* α-cristobalite SiO₂(101) slab bearing 4.9 single silanols (≡Si-OH) per square nanometer of surface, band of the Si-O stretch of OH bonded to Si (mixed with the bend of OH bonded to Si; motion of the slab's own bonds; the lower in wavenumber of 2 such; 2 modes per cell) at the reacting site after the step O-Ru(C5H5)* + H2O + H2O → O-Ru(OH)* + CpH + H2O (earlier: RuCp2 binds at O-H and loses Cp as CpH), 1.6 nm² cell: r²SCAN+rVV10 (remark: such values missed their lab check in r2SCAN+rVV10; the product may have lower forms) intensity-weighted band center in the harmonic approximation 892 cm⁻¹, harmonic wavenumber ν̃ of the deuterated analogue (D instead of H) 879 cm⁻¹
* rocksalt magnesium monoxide, complex formed by a B substitutional on Mg and a Ti substitutional on Mg, charge +1, C1 symmetry, local vibrational mode: the 2nd highest of 4: r2SCAN meta-GGA (remark: its lab check passed, but had no case like this) harmonic wavenumber 1134 cm⁻¹, harmonic LVM frequency for ¹⁰B instead of ¹¹B at the defect B site 1175 cm⁻¹
* hexagonal gallium mononitride, complex formed by a F interstitial defect and a F interstitial defect, charge -1, Cs symmetry, local vibrational mode: the 2nd highest of 4 found about its light atoms, shared by the defect's F and F, in a phonon gap: r2SCAN meta-GGA (remark: its lab check passed, but had no case like this) harmonic wavenumber 471 cm⁻¹
* 4H-SiC(0001):H (1 H per top Si), band of the antisymmetric N-C stretch of CH3 bonded to N (mixed with the rock of CH3 bonded to N; 2 modes per cell) at the reacting site after the step Si-H* + Hf(NMe2)4 → Si-Hf(NMe2)3* + HNMe2, 1.0 nm² cell: r²SCAN+rVV10 (remark: the product may have lower forms) intensity-weighted band center in the harmonic approximation 1158 cm⁻¹
* cubic gallium monoarsenide, complex formed by antisite As on the Ga sublattice and a H interstitial defect, charge +1, C3v symmetry, local vibrational mode: the highest of 2, mainly a stretch of As-H: RPBE at r²SCAN's lattice harmonic frequency calculated in the 64-atom host supercell with one k-point 1936 cm⁻¹
* HfO₂(001) (monoclinic, hydroxylated, 7.6 bridging OH/nm²), band of the O-H stretch of hydrogen-bonded OH bonded to two Hf (the lower in wavenumber of 2 such; one mode per cell) at the reacting site after the step O-H* + O-HfCl3* → (O)2HfCl2* + HCl (earlier: HfCl4 binds at O-H and loses Cl as HCl; one surface proton had also moved), 1.1 nm² cell: r²SCAN+rVV10 (remark: such values missed their lab check in r2SCAN+rVV10; the product may have lower forms) harmonic wavenumber 3027 cm⁻¹, harmonic wavenumber ν̃ of the deuterated analogue (D instead of H) 2208 cm⁻¹
* β-Si₃N₄(0001) surface terminated with 6.0 NH₂ and 6.0 NH per nm², band of the wag of NH2 bonded to Hf and Si (the lower in wavenumber of 2 such; one mode per cell) at the reacting site before the step N-HfCl2(NH2)* + NH3 → N-HfCl(NH2)2* + HCl (earlier: HfCl4 binds at N-H and loses Cl as HCl, then NH3 replaces the grafted group's Cl with NH2, releasing HCl), 1.5 nm² cell: rev-vdW-DF2 (remark: such values missed their lab check in r2SCAN+rVV10) harmonic wavenumber 846 cm⁻¹
* monoclinic ZrO2 in P21/c, Al on Zr's site next to N on O's site, charge +3, at a 3-fold site of O, C1 symmetry, local vibrational mode: the 2nd highest of 2, an asymmetric O-N-O stretch: PBEsol at r²SCAN's lattice (remark: its lab check passed, but had no case like this) harmonic frequency calculated in the 72-atom host supercell with one k-point 994 cm⁻¹
* corundum (aluminum(III) oxide), complex formed by a C substitutional on Al and a Si substitutional on Al, charge -1, C1 symmetry, local vibrational mode: the 2nd highest of 5: HSE06 at r²SCAN's lattice (remark: its lab check passed, but had no case like this) harmonic wavenumber 1069 cm⁻¹
* uncovered (110) face of molybdenum, band of the rock of CH3 bonded to C (4 modes per cell) at the reacting site after the step Ru(dmbd)(CO)3 → Ru(dmbd)(CO)2* + CO* (dmbd = 2,3-dimethylbutadiene), 1.1 nm² cell: r²SCAN+rVV10 (remark: such values missed their lab check in r2SCAN+rVV10; the product may have lower forms) intensity-weighted band center in the harmonic approximation 1027 cm⁻¹, harmonic wavenumber ν̃ of the deuterated analogue (D instead of H) 845 cm⁻¹
* cubic yttrium sesquioxide, complex formed by a Si substitutional on Y and a H interstitial defect, charge +2, C1 symmetry, local vibrational mode: the 4th highest of 7, mainly a stretch of O-Si: r2SCAN meta-GGA (remark: its lab check passed, but had no case like this) harmonic wavenumber 796 cm⁻¹, harmonic wavenumber for ²⁸Si → ³⁰Si isotopic substitution at the Si atom of the defect 785 cm⁻¹, harmonic frequency ω with an O atom 1.68 Å away from the defect's Si labeled as ¹⁸O instead of ¹⁶O 784 cm⁻¹
* amorphous InGaZnO₄ with a surface OH density of 6.9 nm⁻², band of the scissor of SiH2 bonded to two O (mixed with the Si-O stretch of O bonded to Ga and Si; one mode per cell) at the reacting site after the step O-SiH3* + H2O → O-SiH2(OH)* + H2 (earlier: SiH3(NiPr2) binds at O-H and loses NiPr2 as HNiPr2), 1.2 nm² cell: DFT (PBEsol) (remark: such values missed their lab check in r2SCAN+rVV10; one small patch, and a learned potential made the glass; the product may have lower forms) harmonic wavenumber 978 cm⁻¹
* adsorbate-free Ge(100) with tilted dimers in a p(2×2) arrangement, band of the antisymmetric Si-C stretch of CH3 bonded to Si (mixed with the rock of CH3 bonded to Si; one mode per cell) at the reacting site after the step SiMe3(NMe2) → SiMe3* + NMe2*, 1.3 nm² cell: DFT (PBEsol) (remark: the product may have lower forms) harmonic wavenumber 677 cm⁻¹
* OH-terminated Si(111) (one OH per surface Si atom), band of the O-H stretch of OH bonded to Si (5 modes per cell) at the reacting site before the step O-H* + SiMe3(NMe2) → O-SiMe3* + HNMe2, 1.2 nm² cell: r²SCAN+rVV10 (remark: an idealized termination) intensity-weighted band center in the harmonic approximation 3768 cm⁻¹, anharmonicity-corrected wavenumber (Morse model) 3580 cm⁻¹, harmonic wavenumber ν̃ of the deuterated analogue (D instead of H) 2743 cm⁻¹
* bare Ru(0001), band of the antisymmetric deformation of CH3 bonded to Si (mixed with the umbrella of CH3 bonded to N; the higher in wavenumber of 2 such; 3 modes per cell) at the reacting site after the step SiMe3* → SiMe2* + Me* (earlier: SiMe3(NMe2) dissociates at its bond to NMe2), 1.0 nm² cell: rev-vdW-DF2 (remark: such values missed their lab check in r2SCAN+rVV10; the product may have lower forms) intensity-weighted band center in the harmonic approximation 1383 cm⁻¹
* AlN(101̄0) surface with each top-layer Al capped by one NH₂ and each top-layer N by one H, band of the rock of NH2 bonded to Al (2 modes per cell) at the reacting site before the step N-H* + Hf(NEtMe)4 → N-Hf(NEtMe)3* + HNEtMe, 0.9 nm² cell: r²SCAN+rVV10 (remark: less sure, as it couples to atoms that were held) intensity-weighted band center in the harmonic approximation 730 cm⁻¹, harmonic wavenumber ν̃ of the deuterated analogue (D instead of H) 554 cm⁻¹
* bare wz-ZnO(101̄0), band of the Zn-O stretch of O bonded to Hf and three Zn (mixed with the motion of the slab's own bonds; one mode per cell) at the reacting site after the step HfCl4 → HfCl3* + Cl*, 1.3 nm² cell: rev-vdW-DF2 (remark: such values missed their lab check in r2SCAN+rVV10; the product may have lower forms; less sure, as it couples to atoms that were held) harmonic wavenumber 435 cm⁻¹
* 2H-moly disulfide in P6₃/mmc, #194, complex formed by a C substitutional on S and a Se substitutional on S, 2H polytype, at the measured lattice, charge 0, C3v symmetry, local vibrational mode: the 2nd highest of 3: HSE06 hybrid DFT harmonic wavenumber 591 cm⁻¹
* bare Ir(111), band of the skeletal bend at C bonded to Co, Ir and O (mixed with the Ir-C stretch of C bonded to Co, Ir and O; skeletal bend at Co bonded to six C and three Ir; the highest in wavenumber of 3 such; one mode per cell) at the reacting site after the step CoCp(CO)2 → Co(C5H5)(CO)* + CO*, 1.0 nm² cell: DFT (PBEsol) (remark: such values missed their lab check in r2SCAN+rVV10; the product may have lower forms) harmonic wavenumber 523 cm⁻¹
* zincblende indium monophosphide, complex formed by a N substitutional on P and a S substitutional on P, charge +1, Cs symmetry, local vibrational mode: the 3rd highest of 3: PBEsol at r²SCAN's lattice harmonic frequency calculated in the 64-atom host supercell with one k-point 405 cm⁻¹
* alpha-quartz germanium(IV) oxide, complex formed by a F substitutional on O and a Si substitutional on Ge, charge +1, C1 symmetry, local vibrational mode: the 2nd highest of 9: PBEsol at r²SCAN's lattice (remark: its lab check passed, but had no case like this; may lie within the host's longitudinal optical band) harmonic wavenumber 1005 cm⁻¹
* rhombohedral lanthanum aluminium oxide, complex formed by a N substitutional on O and a H interstitial defect, charge 0, C1 symmetry, local vibrational mode: the 2nd highest of 2, a bend or wag of H across its bond to N: PBEsol at r²SCAN's lattice harmonic wavenumber 1019 cm⁻¹
* 2H-tungsten(IV) selenide, complex formed by a Se vacancy defect and a H interstitial defect, 2H polytype, at the measured lattice, charge 0, Cs symmetry, local vibrational mode: the highest of 3: HSE06 hybrid DFT harmonic wavenumber 1215 cm⁻¹